DFT results

## Te<sub>6</sub>TiVZr (Cm), (001) in-plane biaxial strain of +1.6%, no out-of-plane cell relaxation
rVV10 results
magnetic moment: 0.18 μB/atom

## Ba3MnSb2O6 (P-3m1), at 3 GPa
LDA results
magnetic moment: 0.37 μB/atom

## IrCo4Ag (P3m1)
GGA-PBEsol results
magnetic moment: 1.14 μB/atom

## austenitic FeGaNi<sub>2</sub>, parallel spins
GGA-PBEsol results
magnetic moment: 0.80 μB/atom
experiment: FeGaNi2 (orthorhombic martensite): saturation moment per atom 0.792 μB (5 K)